Simulation summary

PBEsol run on Cu2Ta3 in P-3m1 finished: average volume per atom = 16.3 Å3/atom
PET-MAD-S 1.6 (machine-learned potential) run on Sc3Zn2Al in P-3m1 finished: bulk modulus K = 73 GPa
HSE06 run on BaCaSnSb2 in Cmc2_1, same cell size and shape as BaCaZnSb2 finished: computed band gap = 0.00 eV
PET-OMat-S (machine-learned potential) run on Hf4W in I4/m finished: bulk modulus K = 98 GPa
PBEsol run on GaAlPSb in P-4m2, at 3 GPa finished: average volume per atom = 23.3 Å3/atom
LDA run on ordered ZnS0.125Se0.875 in P3m1 finished: average volume per atom = 21.4 Å3/atom
r2SCAN run on In4GaAs4Sb in R3m (remark: without LO-TO splitting) finished: highest Γ-point phonon frequency = 249 cm^-1
PBEsol run on SrAg2Al3 in P6/mmm finished: average volume per atom = 19.8 Å3/atom
PBEsol run on Mn5W in C2/m finished: total magnetic moment per atom = 0.82 μB/atom
rev-vdW-DF2 run on CdZn2WAs4 in I-42m finished: average volume per atom = 24.8 Å3/atom
PBEsol run on Tl2At3 in I41/amd finished: GH = 6.62 GPa, isotropic Young's modulus in the Voigt–Reuss–Hill (VRH) scheme = 18.03 GPa, single-crystal elastic constant C11 = 42.38 GPa, single-crystal elastic constant C12 = 16.80 GPa, single-crystal elastic constant C13 = 10.04 GPa, single-crystal elastic constant C33 = 38.83 GPa
HSE06 run on Hf3B4 in Immm finished: formation energy from the elements = -0.91 eV atom⁻¹
BEEF-vdW run on NaSbTe2 in P4mm (remark: doubtful: the gap is so narrow that the bands may be inverted) finished: hole effective mass (harmonic mean over directions) = 0.378 m_e
PBEsol run on Nb3Mo2Rh in P4/mmm finished: formation energy from the elements = -0.20 eV atom⁻¹
HISS run on zinc-blende beryllium monosulfide in F-43m (remark: doubtful: it includes the strain energy of another functional's geometry) finished: energy difference ΔE with respect to the wurtzite phase = -8.40 meV/atom
HSE06 run on InAlO3 in R-3 finished: computed Eg^dir = 4.520 eV